DFT results

anatase TiO2 in I41/amd, interstitial Mn | r2SCAN with HSE06 band edges (remark: a lower state may be missing) | zero-phonon line for electron capture in charge state +4 2.00 eV | relaxation energy for electron capture in charge state +4 1.17 eV | average vibrational quantum for electron capture by a centre of charge +4 66 meV | HR factor S, lower limit (e⁻ capture, charge state +4) 17.7 | classical NMP barrier (e⁻ capture, initial charge state +4) 0.15 eV | FWHM at 300 K of the luminescence from electron capture by a centre of charge +4 0.71 eV
F_O in amorphous In-Ga oxide (In:Ga = 1:5), site: O, original first shell: 3 Ga at 1.91/2.06/2.07 Å + 1 In at 2.33 Å | r2SCAN (remark: a learned potential made the glass; not checked against measurements; one site in one model; in a larger cell the conduction band may take its electrons) | E_CBM - E(+/-) -0.86 eV
gaseous CoCp(CO)(OH2) | PBE0-D3(BJ) (remark: a ground state's spin is unsure) | minimum Co-C distance from the central atom to a ligand 1.779 Å | r_max(Co–C), central atom to ligand 2.252 Å | Co-O bond length (central atom to ligand) 2.246 Å | intrinsic atomic orbital partial charge on the central cobalt 0.86 e | q(Co) of the central atom from Bader analysis 0.79 e
HfO₂(1̄11) (monoclinic, hydroxylated, 2.3 terminal OH nm⁻² + 2.3 bridging OH nm⁻²), C atom (bonded to 3 H and C; one of 3 alike) of intact adsorbed GaEt3, surface coverage 0.76 nm⁻² | HSE06 ΔSCF on r2SCAN+rVV10 geometries (remark: not checked against measurements) | C 1s BE shift from TEGa vapor (reference atom: C bonded to 3 H and C) -0.88 eV